DFT results

Task: estimate the r2SCAN with HSE06 band edges result for a zinc-site vacancy in calcium zinc arsenide (CaZn2As2) [P-3m1, #164].
Answer: charge-state transition level (-/0) referenced to the VBM 0.01 eV, charge-state transition level (-/0) under the CBM 1.27 eV, charge-state transition level (2-/-) referenced to the VBM 0.06 eV and charge-state transition level (2-/-) under the CBM 1.22 eV

Q: What does r2SCAN+U give for a Co3AsO8(001) slab [C2/m, #12] (outermost layer a half layer of As, subsurface 3 O)?
A: The E_surf is 1.2 J/m^2.

Q: What does HSE give for the (10-1) surface of CrSiF6 [P-1] (ending in F over F and F, from the bulk band edges)?
A: The ionization potential (IP) is 6.7 eV.

Task: estimate the HSE result for a BaNi2(PO4)2(01-12) slab [R-3, #148] (outermost layer O, subsurface Ni, from the bulk band edges).
Answer: ionization potential (IP) 7.6 eV

Task: estimate the r2SCAN with HSE06 band edges result for a chromium atom occupying a scandium lattice site in monoclinic wolframite ScNbO4.
Answer: luminescence band width at 300 K for capture of an electron by the defect with charge +1 0.68 eV

Q: What does r2SCAN with HSE06 band edges give for a magnesium-site vacancy in ordered Mg0.75Zn0.25O [Pmmm, #47] (on the 1a site, fractional coordinates 0, 0, 0) (remark: further charges may be stable)?
A: The ZPL of the conduction-band-to-defect transition (initial charge state -1) is 3.86 eV, the reorganisation energy λ for electron capture by a centre of charge -1 is 1.08 eV, the ⟨ħω⟩ (e⁻ capture, initial q = -1) is 64 meV, the lower limit on the Huang–Rhys factor for electron capture by a center of charge -1 is 16.9, the configuration-coordinate crossing-point barrier for electron capture by the -1 charge state is 1.79 eV and the E_em (radiative e⁻ capture, initial charge -1) is 2.78 eV.

Q: What does r2SCAN with HSE06 band edges give for As vacancy in BaMg5As4 [P-3m1] (site 2d at 1/3 2/3 0.39, in the growth that favours it most) (remark: further charges may be stable)?
A: The formation energy with the Fermi level at midgap is 1.00 eV.

Q: What does r2SCAN with HSE06 band edges give for an arsenic atom occupying an antimony lattice site in half-Heusler TmPtSb (in the growth environment that most promotes this defect)?
A: The formation energy with the Fermi level at midgap is 0.36 eV.